amorphous InGaZnO4 (cooled at 270 K/ps), O atom (bonded to 2 In and 2 Zn; 3.45 Å from the defect) at interstitial H (charge -1; as H on metal; nearest metals Ga at 1.6 Å, Zn at 2.5 Å, Zn at 2.8 Å, Ga at 3.1 Å and Ga at 3.2 Å) by HSE06 on r2SCAN geometries (remark: such values missed their lab check; a learned potential made the glass; usually not the lowest form at this charge) => quadrupole coupling C_Q of ¹⁷O 2.24 MHz